Calculated properties

formula & space group & case & method & remark & result \\
\hline
BaCaMgSb2 & Cmc2_1 & p-type carriers & HSE06 + SOC & - & maximum PF/τ at 300 K 2.5 ×10¹⁰ W/(m K² s); maximum PF/τ at 600 K 7.5 ×10¹⁰ W/(m K² s); maximum PF/τ at 900 K 15 ×10¹⁰ W/(m K² s) \\
BaCaZnP2 & Cmc21 & holes & r2SCAN + SOC & The undoped crystal's own electrons and holes change the coefficient by 10 μV/K or more up to 10¹⁸ per cm³ at 900 K, and the second set's often at heavier doping and lower temperature too. Those values hang on the gap, and on giving electrons and holes the same relaxation time. r2SCAN usually makes a gap too narrow. HSE06 gives these bands a gap of 1.18 eV & maximum PF/τ at 300 K 10 ×10¹⁰ W/(m K² s); maximum PF/τ at 600 K 24 ×10¹⁰ W/(m K² s); maximum PF/τ at 900 K 38 ×10¹⁰ W/(m K² s) \\
ReTe2 & P-1 & n-type carriers & r2SCAN + SOC & The undoped crystal's own electrons and holes change the coefficient by 10 μV/K or more up to 10¹⁹ per cm³ at 600 K and up to 10²⁰ at 900 K, and the second set's often at heavier doping and lower temperature too. Those values, of which some even have their sign reversed, hang on the gap, and on giving electrons and holes the same relaxation time. r2SCAN usually makes a gap too narrow. HSE06 gives these bands a gap of 0.81 eV & maximum PF/τ at 300 K 10 ×10¹⁰ W/(m K² s); maximum PF/τ at 600 K 19 ×10¹⁰ W/(m K² s); maximum PF/τ at 900 K 23 ×10¹⁰ W/(m K² s) \\
BaSi2P2 & P4_2mc & n-type carriers & r2SCAN + SOC & The undoped crystal's own electrons and holes change the coefficient by 10 μV/K or more up to 10¹⁸ per cm³ at 900 K, and the second set's often at heavier doping and lower temperature too. Those values hang on the gap, and on giving electrons and holes the same relaxation time. r2SCAN usually makes a gap too narrow. HSE06 gives these bands a gap of 1.33 eV & maximum PF/τ at 300 K 18 ×10¹⁰ W/(m K² s); maximum PF/τ at 600 K 41 ×10¹⁰ W/(m K² s); maximum PF/τ at 900 K 57 ×10¹⁰ W/(m K² s) \\
orthorhombic FeTe2 & - & n-type carriers & r2SCAN + SOC & The undoped crystal's own electrons and holes change the coefficient by 10 μV/K or more up to 10¹⁹ per cm³ at 600 K and up to 10²⁰ at 900 K, and the second set's often at heavier doping and lower temperature too. Those values, of which some even have their sign reversed, hang on the gap, and on giving electrons and holes the same relaxation time. r2SCAN usually makes a gap too narrow & maximum PF/τ at 300 K 21 ×10¹⁰ W/(m K² s); maximum PF/τ at 600 K 69 ×10¹⁰ W/(m K² s); maximum PF/τ at 900 K 100 ×10¹⁰ W/(m K² s) \\
ordered Ga0.25Al0.75N & P-43m & n-type carriers & r2SCAN + SOC & - & maximum PF/τ at 300 K 9.6 ×10¹⁰ W/(m K² s); maximum PF/τ at 600 K 28 ×10¹⁰ W/(m K² s); maximum PF/τ at 900 K 51 ×10¹⁰ W/(m K² s) \\
C18H15AgN4O4 & P-1 & p-type carriers & HSE06 + SOC & The holes are so heavy that they may hop rather than move in bands, which the calculation assumes & maximum PF/τ at 300 K 5.2 ×10¹⁰ W/(m K² s); maximum PF/τ at 600 K 3.8 ×10¹⁰ W/(m K² s); maximum PF/τ at 900 K 3.0 ×10¹⁰ W/(m K² s) \\
SrCa5S6 & C2/m & p-type carriers & r2SCAN + SOC & - & maximum PF/τ at 300 K with a Seebeck coefficient of at least 100 μV/K in magnitude 9.1 ×10¹⁰ W/(m K² s) \\